crystal, symmetry, case, functional, remark, highest phonon wavenumber at q = 0 (without LO–TO splitting) [cm^-1]
K2AuBr2Cl2, Cmmm, -, HISS+SOC, without LO-TO splitting, 277
B5N3PAs, Imm2, +1.5% [001]/[100] shear strain, PET-OMAD-S (machine-learned potential), without LO-TO splitting, 1008
La2Ga2O2Se3S, Pmc21, -, SevenNet-0 (machine-learned potential), without LO-TO splitting, 554
ZrRhAl2, P4/mmm, -, PBEsol, without LO-TO splitting, 349